Calculations on interstitial C next to a vacancy of Al in HfAl (Cmcm) (in a hole beside the vacant site) with DFT (r2SCAN) yield a relaxation volume in a 192-site supercell of -0.1 Å³, a nearest defect atom–Al distance of 2.09 Å and a distance from the C defect atom to the center of the vacant site of 2.06 Å.
With r2SCAN (VASP), we obtain for the lithium interstitial (Li_i) at a (0001) double Shockley SF (DSSF) with (6,2) stacking in hexagonal carborundum (P63mc, No. 186) (4H polytype, Zhdanov notation read towards the Si face, charge state +1) (remark: not checked against measurements; the roomier sites of the hexagonal layers at the fault's edges weren't tried; uncertain by about 0.01 eV from the potential step across the fault) an E_seg to the most favorable site near the polar fault's center, referenced to the side where the guest is lower in energy (negative = binding) of 0.013 eV.